{"compound": "AlB5N4As2", "space_group": "P3m1", "method": "r²SCAN+rVV10", "density [g/cm³]": 3.622, "avg. NN distance rNN [angstrom]": 1.760, "lattice parameter a [angstrom]": 2.699, "lattice parameter c [angstrom]": 20.85, "mean distance between the arsenic site and the 3 closest atoms [angstrom]": 2.120}